{"compound": "HfRhPdGa", "space_group": "I-4m2", "method": "r²SCAN", "remark": "metallic, and in good metals electrons carry most of the heat", "bulk over shear modulus": 3.55, "longitudinal sound speed [km/s]": 4.61, "transverse sound speed [km/s]": 2.09, "mean sound speed [km/s]": 2.35, "Debye temperature [K]": 281, "minimum lattice thermal conductivity [W/(m K)]": 0.78}
{"compound": "Al7Cr", "space_group": "No. 225", "method": "r2SCAN+SOC", "orbital moments (spins along a, Cr) [μB]": -0.013}
{"compound": "NbTl2Na3Se6", "space_group": "No. 12", "method": "r2SCAN+rVV10", "volume [Å³/atom]": 24.5}
{"compound": "GeSi", "space_group": "No. 4", "method": "r²SCAN", "nearest neighbours (Si–Si) [Å]": 2.35, "nearest neighbours (Ge–Si) [Å]": 2.39}
{"compound": "C16H12Br2F2S2", "space_group": "No. 2", "method": "r2SCAN+rVV10", "mean electron effective mass [m_e]": 1.40}
{"compound": "MoRbCsS4", "space_group": "No. 11", "method": "HSE06", "computed least direct gap [eV]": 2.59, "computed band gap with spin-orbit coupling [eV]": 2.56}
{"compound": "Pb3Zn3WO14P2", "space_group": "No. 150", "method": "r²SCAN", "bulk over shear modulus": 2.68, "longitudinal sound speed [km/s]": 4.33, "transverse sound speed [km/s]": 2.16, "mean sound speed [km/s]": 2.42, "Debye temperature [K]": 301, "minimum lattice thermal conductivity [W/(m K)]": 0.84}
{"compound": "C7H3N3O4", "space_group": "Pbcn", "method": "r2SCAN+rVV10", "computed band gap [eV]": 2.57}
{"compound": "ZnCu2La5", "space_group": "No. 140", "method": "r²SCAN", "quadrupole coupling size (Zn) [MHz]": 8.13, "highest NQR line (Zn) [MHz]": 2.44}
{"compound": "PtRh5Cr6", "space_group": "No. 71", "method": "r²SCAN", "resistivity times mean free path along worst axis [×10⁻¹⁶ Ω m²]": 8.91}
{"compound": "AlMo2V3", "space_group": "No. 123", "method": "r²SCAN", "interband ε2 (3 eV)": 23, "interband ε2 (5 eV)": 13}
{"compound": "YAsS4", "space_group": "No. 2", "method": "r2SCAN+rVV10", "bulk modulus [GPa]": 22}
{"compound": "In6TlNa2", "space_group": "No. 166", "method": "r²SCAN", "interband ε2 (0.5 eV)": 93, "interband ε2 (0.75 eV)": 66, "interband ε2 (1 eV)": 69, "interband ε2 (1.25 eV)": 51, "interband ε2 (1.5 eV)": 47, "interband ε2 (2 eV)": 19}
{"compound": "C6H6N4S2", "space_group": "P21/c", "method": "r2SCAN+rVV10", "distance to the next valence band [eV]": 0.00}
{"compound": "TlMoH2Cl8", "space_group": "P-1", "method": "r2SCAN+U+rVV10", "electron mass (at 3° from [01−1]) [m_e]": 0.98, "electron mass (at 15° from [011]) [m_e]": 2.6, "electron mass (at 4° from a) [m_e]": 9.3}
{"compound": "IrTiSe4", "space_group": "No. 12", "method": "r2SCAN+rVV10", "unscreened plasma energy of free electrons [eV]": 2.20, "least unscreened plasma energy over polarisations [eV]": 1.42, "lowest plasmon [eV]": 21.10, "sunlight absorbed by an opaque piece [%]": 59, "daylight through a 10 nm film [%]": 38, "width of hyperbolic range [eV]": 0.04}
{"compound": "InCu5Ca", "space_group": "No. 166", "method": "r²SCAN", "nearest neighbours (Cu–Cu) [Å]": 2.48, "nearest neighbours (Cu–In) [Å]": 2.63, "nearest neighbours (Ca–Cu) [Å]": 2.88}
{"compound": "Cu2Mn2Ca3As4", "space_group": "No. 164", "method": "r2SCAN+SOC", "magnetic anisotropy constant [MJ/m³]": -0.31, "magnetic anisotropy energy [meV per magnetic atom]": -0.22}
{"compound": "Sn2PtY", "space_group": "No. 63", "method": "r²SCAN", "mean interband ε2 from 800 to 2500 nm": 29}
{"compound": "GaPtF6", "space_group": "No. 2", "method": "HSE06", "computed band gap [eV]": 3.16}
{"compound": "ZrNa2RbF8", "space_group": "No. 10", "method": "r²SCAN", "hole mass (at 19° from [101]) [m_e]": 30}
{"compound": "MoTiAgO6", "space_group": "No. 1", "method": "HSE06", "computed band gap [eV]": 1.77}
{"compound": "NpLa3O7", "space_group": "No. 2", "method": "r2SCAN+U", "magnetisation [T]": 0.13}
{"compound": "V10Si6C", "space_group": "No. 162", "method": "r²SCAN", "net magnetic moment [μB/atom]": 0.04}
{"compound": "TiPaK2Te4", "space_group": "No. 10", "method": "HSE06", "computed least direct gap [eV]": 0.92}
{"compound": "Mg7Sr6H26", "space_group": "No. 12", "method": "r²SCAN", "mean Bader charge (Sr) [e]": 1.53, "mean Bader charge (Mg) [e]": 1.66, "mean Bader charge (H) [e]": -0.80}
{"compound": "CuRh6Mn", "space_group": "No. 123", "method": "r²SCAN", "largest spin moment within a sphere [μB]": 3.65}
{"compound": "InSb3S6", "space_group": "No. 11", "method": "r2SCAN+rVV10", "elastic constant (C46) [GPa]": 0.6}
{"compound": "NiMnBaAs2", "space_group": "No. 119", "method": "HSE06", "computed band gap [eV]": 0.00}
{"compound": "Li2NaAsBr6", "space_group": "No. 146", "method": "r2SCAN+SOC", "valence spin splitting [meV]": 100, "conduction spin splitting [meV]": 77}
{"compound": "GaHf", "space_group": "No. 57", "method": "r²SCAN", "plasma frequency [eV]": 2.33, "rms Fermi velocity [×10⁵ m/s]": 3.06, "resistivity times mean free path [×10⁻¹⁶ Ω m²]": 29.9, "lowest plasma frequency [eV]": 1.19, "highest plasma frequency [eV]": 3.06, "resistivity times mean free path along best axis [×10⁻¹⁶ Ω m²]": 17.9}
{"compound": "CeEuAgTe3", "space_group": "Cmcm", "method": "r2SCAN+rVV10", "nearest neighbours (Ag–Te) [Å]": 2.79, "nearest neighbours (Ce–Te) [Å]": 3.19, "nearest neighbours (Eu–Te) [Å]": 3.29}